## Ga2O3(100) [C2/m]/TmOI(001) [P4/nmm]
r2SCAN+rVV10 with HSE06 band edges results
remark: 4f levels left out
ΔEv (Ga2O3 relative to TmOI): -1.44 eV
ΔEc (Ga2O3 relative to TmOI): -1.29 eV